DFT results

Task: estimate the harmonic transition-state theory on optB88-vdW//rev-vdW-DF2 result for splitting of Co(CH2CHCH2)(CO)3* into Co(CO)3* + CH2CHCH2* on the mixed cobalt/silicon-terminated CoSi2(110) surface (remark: the same calculation in rev-vdW-DF2 missed its lab check on barriers; the path may rise further; only an estimate, as no saddle converged; further bonds break past the saddle).
Answer: common logarithm of the rate constant of the back reaction in s⁻¹ per site, at 300 °C and unit coverages -8.0 and log10 of the reactive sticking probability at 300 °C -0.4

Q: What does harmonic transition-state theory on r2SCAN+rVV10//rev-vdW-DF2 give for SiH3Cl* ⟶ SiH2Cl* + H* on a 5.1 nm⁻² F-precovered, Si-terminated IrSi(011) surface (b < a < c) (in-plane cell area 1.57 nm²) (remark: the same calculation in rev-vdW-DF2 missed its lab check on clean surfaces' barriers)?
A: The common logarithm of the rate constant of the back reaction in s⁻¹ per site, at 300 °C and unit coverages is -0.2.

Q: What does harmonic transition-state theory on rev-vdW-DF2 give for the dissociation of adsorbed HCHO into adsorbed CH2 and O on Ir(111) at an EtCp precoverage of 1.9 nm⁻² (in-plane cell area 1.61 nm²) (remark: this method missed its lab check on clean surfaces' barriers; an adsorbed state may be short-lived)?
A: The common logarithm of the rate constant of the back reaction in s⁻¹ per site, at 300 °C and unit coverages is 3.0.

Task: estimate the harmonic transition-state theory on r2SCAN+rVV10//rev-vdW-DF2 result for SiH3Cl* → SiH3* + Cl* on Ru/Si-terminated CsCl-type RuSi(110) with 14.4 Si/nm² preadsorbed (in-plane cell area 0.97 nm²) (remark: the same calculation in rev-vdW-DF2 missed its lab check on clean surfaces' barriers; the surface itself rearranges).
Answer: common logarithm of the rate constant of the back reaction in s⁻¹ per site, at 300 °C and unit coverages -0.2

Task: estimate the harmonic transition-state theory on RPBE//rev-vdW-DF2 result for the reaction Ni(EtCp)2* → Ni(cyclo[C(CHCH3)CHCHCHCH])(EtCp)* + H* on Ni(111) (remark: an adsorbate's ring lies on the surface, and has nearly left its metal).
Answer: common logarithm of the rate constant of the back reaction in s⁻¹ per site, at 300 °C and unit coverages 6.3

Q: What does harmonic transition-state theory on optB88-vdW//rev-vdW-DF2 give for the formation of 2 NH2* from N2H4* on Mo(321) at a precoverage of 2.7 CH2CHCH2 nm⁻² (in-plane cell area 1.11 nm²) (remark: the same calculation in rev-vdW-DF2 missed its lab check on clean surfaces' barriers)?
A: The common logarithm of the rate constant of the back reaction in s⁻¹ per site, at 300 °C and unit coverages is -16.6.

Task: estimate the harmonic transition-state theory on rev-vdW-DF2 result for the decomposition of chemisorbed or physisorbed CHCHCHCHC to surface-bound CCHCHCHC and H on Al/Ru-terminated RuAl(110) (remark: this method missed its lab check on barriers).
Answer: common logarithm of the rate constant of the back reaction in s⁻¹ per site, at 300 °C and unit coverages 7.2

Q: What does harmonic transition-state theory on optB88-vdW//rev-vdW-DF2 give for the dissociation of surface-bound SiI3OC(CH3)(CHC(CH3)(O)) into surface-bound acetylacetonate (acac) and SiI3 on Ni/Si-terminated NiSi(010) (axes b < a < c) (acac: acetylacetonate) (remark: the same calculation in rev-vdW-DF2 missed its lab check on barriers; an adsorbate has partly split; it probably has a faster way to split; only an estimate, as no saddle converged)?
A: The common logarithm of the rate constant of the back reaction in s⁻¹ per site, at 300 °C and unit coverages is -1.7.

Q: What does harmonic transition-state theory on optB88-vdW//rev-vdW-DF2 give for the reaction SiH3Cl* → SiH3* + Cl* on Si-terminated tetragonal MoSi2(112) precovered with 3.6 (Cp) per nm² (in-plane cell area 1.65 nm²) (remark: the same calculation in rev-vdW-DF2 missed its lab check on clean surfaces' barriers; the layer rearranges into a higher form than its reference, and a lower one may exist; the barrier may be too high, as the path starts above the reactants' lowest state; the search may have missed a lower arrangement of the layer)?
A: The common logarithm of the rate constant of the back reaction in s⁻¹ per site, at 300 °C and unit coverages is -0.2.

Task: estimate the harmonic transition-state theory on rev-vdW-DF2 result for the reaction Ru(cyclo[C(CHCH3)CHCHCHCH])(dmpd)* → Ru(dmpd)* + cyclo[C(CHCH3)CHCHCHCH]* on Ru(0001) (dmpd: 2,4-dimethylpentadienyl) (remark: this method missed its lab check on barriers).
Answer: common logarithm of the rate constant of the back reaction in s⁻¹ per site, at 300 °C and unit coverages 3.8

Task: estimate the harmonic transition-state theory on optB88-vdW//rev-vdW-DF2 result for the reaction Al(C2H5)3Cl* + ZrCpCl2* → Zr(C2H5)CpCl2* + Al(C2H5)2Cl* on Al-terminated D023-ZrAl3(110) (remark: the same calculation in rev-vdW-DF2 missed its lab check on barriers; a bond is so stretched that an adsorbate may be little more than its pieces; further bonds break past the saddle).
Answer: common logarithm of the rate constant of the back reaction in s⁻¹ per site, at 300 °C and unit coverages 0.9

Task: estimate the harmonic transition-state theory on rev-vdW-DF2 result for Si2H6(a) → SiH3SiH2(a) + H(a) on Si-terminated t-WSi2(112) predosed to a coverage of 8.0 Cl atoms/nm² (in-plane cell area 1.24 nm²) (remark: this method missed its lab check on clean surfaces' barriers; the surface itself rearranges; the layer rearranges into a lower form than its reference; the layer rearranges into a higher form than its reference, and a lower one may exist; the layer has a lower arrangement that the search missed; the saddle has no imaginary mode on a rigid slab; may include a further rebuilding of the surface).
Answer: common logarithm of the rate constant of the back reaction in s⁻¹ per site, at 300 °C and unit coverages 11.6

Task: estimate the harmonic transition-state theory on RPBE//rev-vdW-DF2 result for the reaction Hf(cyclo[C(CH2)CHCHCHCH])(CH3O)(MeCp)(CH3)* → Hf(CH3O)(MeCp)(CH3)* + cyclo[C(CH2)CHCHCHCH]* on Hf/N-terminated HfN(100) (remark: the saddle has no imaginary mode on a rigid slab).
Answer: common logarithm of the rate constant of the back reaction in s⁻¹ per site, at 300 °C and unit coverages 3.5

Task: estimate the harmonic transition-state theory on optB88-vdW//rev-vdW-DF2 result for the reaction BH3* + F* → BH2* + HF* on the Pt(111) surface (remark: the same calculation in rev-vdW-DF2 missed its lab check on barriers; only an estimate, as no saddle converged).
Answer: common logarithm of the rate constant of the back reaction in s⁻¹ per site, at 300 °C and unit coverages 5.2

Q: What does harmonic transition-state theory on optB88-vdW//rev-vdW-DF2 give for the dissociation of CH2N* into HCN* and H* on the Al-terminated θ-CuAl2(001) surface precovered with 8.2 N atoms/nm² (in-plane cell area 1.46 nm²) (remark: the same calculation in rev-vdW-DF2 missed its lab check on clean surfaces' barriers; the surface itself rearranges; the layer rearranges into a higher form than its reference, and a lower one may exist; the layer rearranges into a lower form than its reference; the layer has a lower arrangement that the search missed; the search may have missed a lower arrangement of the layer; may include a further rebuilding of the surface)?
A: The common logarithm of the rate constant of the back reaction in s⁻¹ per site, at 300 °C and unit coverages is 8.6.

Q: What does harmonic transition-state theory on rev-vdW-DF2 give for the reaction Rh(MeCp)* + O* → Rh* + cyclo[C(CH3)(O)CHCHCHCH]* on Rh(100) (remark: this method missed its lab check on barriers; the saddle is only one stage's, and another may be higher; DFT didn't follow the whole path)?
A: The common logarithm of the rate constant of the back reaction in s⁻¹ per site, at 300 °C and unit coverages is 2.9.

Q: What does harmonic transition-state theory on RPBE//rev-vdW-DF2 give for the reaction Al(N(CH3)2)(Cp)* → Al(N(CH3)2)* + (Cp)* on Al-terminated NiAl(100) (remark: the saddle is mainly another motion than the bond's breaking)?
A: The common logarithm of the rate constant of the back reaction in s⁻¹ per site, at 300 °C and unit coverages is 0.5.

Task: estimate the harmonic transition-state theory on RPBE//rev-vdW-DF2 result for SiH2I2* dissociation to SiHI2* and H* on the Co/Si-terminated CoSi(100) surface at a preadsorbed Cl coverage of 8.5 nm⁻² (in-plane cell area 1.17 nm²) (remark: the surface itself rearranges; the layer rearranges into a higher form than its reference, and a lower one may exist).
Answer: common logarithm of the rate constant of the back reaction in s⁻¹ per site, at 300 °C and unit coverages 7.6

Q: What does harmonic transition-state theory on RPBE//rev-vdW-DF2 give for I transfer from adsorbed SiI3OCH(CH3)2 to the Si/Ti-terminated C54-TiSi2(131) surface (unit cell with a < b < c) to give SiI2OCH(CH3)2* and I* (remark: it probably has a faster way to split)?
A: The common logarithm of the rate constant of the back reaction in s⁻¹ per site, at 300 °C and unit coverages is 0.1 and the log10 of the reactive sticking probability at 300 °C is 0.0.

Task: estimate the harmonic transition-state theory on r2SCAN+rVV10//rev-vdW-DF2 result for the reaction Co(tmeda)(C2H5)Cl* → Co(tmeda)Cl* + C2H5* on Co(0001) (tmeda: tetramethylethylenediamine) (remark: the same calculation in rev-vdW-DF2 missed its lab check on barriers; a pose with a barely broken bond is lower; the path may rise further; the barrier may be far too high, as the path may not begin at the reactant's lowest pose; only an estimate, as no saddle converged).
Answer: common logarithm of the rate constant of the back reaction in s⁻¹ per site, at 300 °C and unit coverages -7.5

Task: estimate the harmonic transition-state theory on RPBE//rev-vdW-DF2 result for SiH3Cl(ads) → SiH3(ads) + Cl(ads) on NbSi2(10-12) (Si termination, Br precoverage 6.5 nm⁻²) (in-plane cell area 1.53 nm²) (remark: the surface itself rearranges; only an estimate, as no saddle converged).
Answer: common logarithm of the rate constant of the back reaction in s⁻¹ per site, at 300 °C and unit coverages 5.8 and log₁₀ of the reaction probability per gas-surface collision at 300 °C, without blocking by the layer -20.7

Task: estimate the harmonic transition-state theory on r2SCAN+rVV10//rev-vdW-DF2 result for the decomposition of SiCl2I2* to SiClI2* and Cl* on the Sc/Si-terminated (010) surface of ScSi indexed with c < a < b (remark: the same calculation in rev-vdW-DF2 missed its lab check on barriers; a lower path, on which other bonds change too, may exist; it probably has a faster way to split; only an estimate, as no saddle converged; a reactant or product has no intact minimum).
Answer: common logarithm of the rate constant of the back reaction in s⁻¹ per site, at 300 °C and unit coverages -24.0

Q: What does harmonic transition-state theory on optB88-vdW//rev-vdW-DF2 give for the reaction Ni(Cp)* → Ni(cyclo[CCHCHCHCH])* + H* on Ni-terminated δ-Ni2Si(100) (axes b < a < c) (remark: the same calculation in rev-vdW-DF2 missed its lab check on barriers; an adsorbate's ring lies on the surface, and has nearly left its metal)?
A: The common logarithm of the rate constant of the back reaction in s⁻¹ per site, at 300 °C and unit coverages is 10.9.

Task: estimate the harmonic transition-state theory on optB88-vdW//rev-vdW-DF2 result for adsorbed Si2H6 reacting with adsorbed Cl to give adsorbed SiH3SiH2 plus adsorbed HCl on the Si-terminated (110) surface of Mo3Si precovered with 8.9 Cl per nm² (in-plane cell area 1.35 nm²) (remark: the same calculation in rev-vdW-DF2 missed its lab check on clean surfaces' barriers; the layer rearranges into a higher form than its reference, and a lower one may exist; the barrier may be too high, as the path starts above the reactants' lowest state; the surface itself rearranges).
Answer: common logarithm of the rate constant of the back reaction in s⁻¹ per site, at 300 °C and unit coverages 0.8